DFT results

Calculations on FeNbS$_{4}$ [P$\bar{6}$m2, hexagonal] (+4.5% biaxial strain in the (0001) plane, other dimensions held) with rev-vdW-DF2 yield a density of states within about 0.2 eV of the Fermi level of 0.792 states/eV per atom, a spin polarisation near the Fermi level of -22.72 %, a largest spin moment on one atom of 1.730 μB, an energy relative to the unstrained cell of 39.39 meV/atom and a mean in-plane stress, positive in tension of 7.409 GPa.